{"formula": "hexagonal silicon carbide (SiC)", "sg": "#186", "case": "(4,2) SF on the (0001) plane, 4H, Zhdanov sequence towards the Si face, periodic images of the fault 45 Å apart", "xc": "TASK on r2SCAN geometries", "remark": "not checked against measurements", "theoretical decrease in band gap [eV]": 0.456, "ΔEv relative to the perfect crystal [eV]": 0.015, "conduction band offset relative to the perfect crystal (positive upward) [eV]": -0.441}
{"formula": "cubic indium arsenide (InAs)", "sg": "#216", "case": "antiphase domain boundary on (110), after in-plane translation away from the ideal configuration, under 2% in-plane biaxial compression, one fault every 30 Å", "xc": "r²SCAN", "remark": "not checked against measurements; the bands overlap", "theoretical decrease in band gap [eV]": 0.136, "ΔEv relative to the perfect crystal [eV]": 0.131, "conduction band offset relative to the perfect crystal (positive upward) [eV]": -0.005}